DFT results

Crystal & Space group & System & Theory & Remark & Result \\
\hline
Ba$_2$SrIn$_2$AsP$_3$ & Cm, monoclinic & - & DFT-LDA & doubtful: it includes the strain energy of another functional's geometry & heat of formation -0.83 eV/atom \\
Ge$_3$C & R3m, rhombohedral & uniaxial strain ∥ [11$\bar{2}$0]: -2.25%, transverse dimensions constant & DFT (r2SCAN) & - & calculated band gap 0.00 eV \\